DFT results

[PBEsol on HSE06 geometries] c-Si, substitutional B impurity paired with interstitial Fe (B_Si–Fe_i), charge 0, spin 3/2, about C3v symmetry, nucleus: Si with 1 B at 2.07 Å and 3 Si at 2.39 Å, 4.33 Å from the atom with the most spin (remark: the isotropic part lacks core polarization): isotropic hyperfine constant a(²⁹Si) = -14.8 MHz, A_dip(²⁹Si) (A∥ = A_iso + 2A_dip) = -1.70 MHz
[DD-PBE0 on HSE06 geometries] 4H-SiC in #186, substitutional B impurity at the C site (BC), 4H polytype, charge +1, spin 1, on the quasi-cubic site of C, about Cs symmetry, nucleus: Si with 4 C at 1.88 to 1.90 Å, 4.77 Å from the atom with the most spin, mean of 2 alike (remark: the ground state is unsure; the isotropic part lacks core polarization): isotropic hyperfine constant a(²⁹Si) = 5.05 MHz, A_dip(²⁹Si) (A∥ = A_iso + 2A_dip) = -1.69 MHz
[r2SCAN on HSE06 geometries] β-Si3N4, interstitial Ti (Ti_i), charge +2, spin 1, about S6 symmetry, nucleus: Si with 4 N at 1.72 to 1.78 Å, 3.47 Å from the atom with the most spin, mean of 6 alike (remark: the isotropic part lacks core polarization): isotropic hyperfine constant a(²⁹Si) = -5.52 MHz, A_dip(²⁹Si) (A∥ = A_iso + 2A_dip) = -0.47 MHz